Computed values

With r2SCAN+rVV10, we obtain for monoclinic (P21/c) Hf0.5Zr0.5O2 with Si on 6.25% of the cation sites (clamped to the polar phase's (111) plane at -2% biaxial strain, in its own lowest orientation, one quasi-random Hf15Zr15Si2O64 cell) (remark: the monoclinic phase is strongly distorted) an average Bader charge per Si atom of 3.31 e, an average Bader charge per Hf atom of 2.73 e, an average Bader charge per Zr atom of 2.69 e and an average Bader charge per O atom of -1.37 e.
Calculations on an O atom (bonded to 3 In; to 4 In without the defect; 3.70 Å from the defect) at an O vacancy (charge 0; the missing O was bonded to 1 In and 2 Ga; nearest metals In at 1.7 Å, Ga at 1.8 Å, Ga at 2.5 Å, Ga at 3.3 Å and In at 3.4 Å) in a-InGaO (In:Ga = 2:1) with LAK on r2SCAN geometries (remark: such values missed their lab check; a learned potential made the glass; includes a lasting rearrangement of the glass) yield a ¹⁷O quadrupolar coupling constant C_Q of 4.30 MHz.
With r2SCAN+rVV10, we obtain for single Cd atom on free-standing monolayer 1H-WS₂ with a single W vacancy (remark: not checked against measurements; the atom falls into the opening, which then holds it; leaving the opening costs more) a ΔE‡ for passage through the sheet, relative to the landing site of 0.00 eV.
Calculations on wurtzite Ga₀.₇₅Sc₀.₂₅N with 33.3% Al on the cation sublattice (stress-free, one Ga₂₀Al₁₆Sc₁₂N₄₈ SQS, most favourable unconstrained ferroelectric reversal path identified in a cell of 48 f.u.) with r2SCAN+rVV10 (remark: not checked against measurements) yield an activation barrier for ferroelectric switching of 85.8 meV per formula unit.
With HSE06 on r2SCAN geometries, we obtain for an O atom (bonded to 2 In and 2 Zn; 2.70 Å from the defect) at an O vacancy holding one H (charge -1; as H on metal; the missing O was bonded to 2 In, 1 Ga and 1 Zn; nearest metals Zn at 1.9 Å, Ga at 2.0 Å, In at 2.6 Å, In at 2.8 Å and Ga at 3.2 Å) in a-InGaZnO₄ at a low density of 5.53 g/cm³ (remark: such values missed their lab check; a learned potential made the glass; metals trap two of the electrons, and in HSE06 such forms are almost never as stable as charge +1) a ¹⁷O quadrupolar coupling constant C_Q of -2.61 MHz.
With rev-vdW-DF2, we obtain for the reaction H2* + Cl* → HCl* + H* on Si-terminated ZrSi2(021) (axes c < a < b) (remark: this method missed its lab check) an Ea relative to separately adsorbed reactants of 1.34 eV.
Calculations on substitutional phosphorus on the oxygen site (P(O)) in α-aluminum(III) oxide [R3̄c, no. 167] (charge 0, spin 1/2, about C2 symmetry, nucleus: P with 4 Al at 2.12 to 2.24 Å, part of the defect and with the most spin) with r2SCAN on HSE06 geometries yield a spin density integrated over the atom's Voronoi cell of 0.634 electrons.
Calculations on a Ga atom (bonded to 1 H at 1.74 Å and 4 N at 1.97 to 2.08 Å; bonded to the added H; 1.2 Å into the GaN from the interface at the N face (000-1) of GaN) at interstitial H (charge -1; 2.0 Å into the GaN from the interface at the N face (000-1) of GaN) in a stack of SiO₂ on polar GaN surfaces with HSE06 hybrid DFT (remark: one small model of the interface) yield a q_Ga (IAO, ground state) of 0.80 e.